When P replacing Si complexed with a C self-interstitial in 4H-SiC (4H polytype, charge 0, spin 1/2, on the hexagonal site of Si, about Cs symmetry, nucleus: C with 4 Si at 1.85 to 1.91 Å, 2.67 Å from the atom with the most spin, mean of 2 alike) is calculated with DFT-HSE06, the principal ¹³C hyperfine value (smallest in size) is 18.1 MHz, the principal ¹³C hyperfine value (middle in size) is 18.3 MHz, the principal ¹³C hyperfine value (largest in size) is 25.2 MHz and the core-polarization part of the isotropic ¹³C hyperfine coupling is -1.65 MHz.
When the reaction Si-C + NH3 → Si-NH2 + H-C of one molecule with one Si-C bond in organosilicate glass (SiCOH) with 25% of its bridges as Si-CH2-Si (Si32C16O48H32 model) (at one 1.87 Å bond picked as typical, with the attacked Si bonded to 2 O and 2 C, and the leaving C to 2 H and 2 Si at angles of 108°, 108° and 120° to the bond, with the molecule beside it, before it reacts) is calculated with r²SCAN+rVV10 (remark: the glass is a bond-switching model), the distance from the attacked Si to the leaving C is 1.87 Å, the distance from the attacked Si to the molecule's N is 4.33 Å, the distance from the molecule's N to the transferred H is 1.02 Å and the distance from the leaving C to the transferred H is 5.01 Å.
We ran DFT-HSE06 on Cl_O in low-density a-InGaZnO4 (4.75 g/cm³) (at an O site originally bonded to Ga at 1.81 Å, In at 2.05 Å, In at 2.21 Å, Fermi level at the conduction band minimum, against ½Cl2 and ½O2) (remark: a learned potential made the glass; not checked against measurements; one site in one model; may include the glass's own relaxation; the ion has left its site, so it's more like an interstitial near a neutral vacancy) and found that its formation energy (charge -1) is 1.07 eV.
When CH3C(CH2)(O)C(CH)CH2(ads) on Ru(10-11) is calculated with optB88-vdW//rev-vdW-DF2 (remark: the same calculation in rev-vdW-DF2 missed its lab check), the formation energy (against CH4(g), H2O(g) and H2(g)) is 4.17 eV.